DFT results

Ta5Nb3 (P4/mmm), -0.75% biaxial strain in the (001) plane
functional: r2SCAN
mean density of states in a window of roughly ±0.2 eV centred on EF: 1.373 states/eV per atom
mean in-plane stress σ∥ (positive = tensile): -1.963 GPa

monoclinic ScOF (P2₁/c, no. 14), biaxially strained by +2% in the (001) plane, cell otherwise fixed
functional: LDA
remark: doubtful
me*: 2.61 m₀